Computed values

compound  case  functional  remark  vertical level above valence band of GaN (charge 0 to +1) [eV]  relaxation energy after the vertical transition (charge 0 to +1) [eV]  mass-weighted displacement ΔQ between the charge states (+1/0) [amu^½ Å]
H interstitial near the SiO2/GaN(1-100) interface  5.7 Å into the GaN from interface 1, bonded to 1 Ga + 1 N at charge +1, bonded to 3 Ga at charge -1  HSE06  one site in one model; one charge is only metastable; the H stays a proton, with its electrons on the stack's own atoms; this method missed its lab check  2.38  0.97  2.6
interstitial H near the interface of Al2O3 on GaN(0001)  5.1 Å into the GaN from interface 2, the N face, (000-1), of GaN against Al2O3, bonded to 1 N at charge +1, bonded to 3 Ga at charge -1  HSE06  one site in one model; one charge is only metastable; this method missed its lab check; includes rebonding  0.01  3.78  9.1